Computed values

Within HISS, an O vacancy near the SiO2/polar-GaN interfaces (0.7 Å into amorphous SiO2 from interface 1 (Ga face, (0001), of GaN)) (remark: one site in one model; the same calculation in HSE06 missed its lab check) is found to have a (+2/0) charge transition level above the VBM of GaN of 2.23 eV and a (0/-1) charge transition level above the VBM of GaN of 3.87 eV.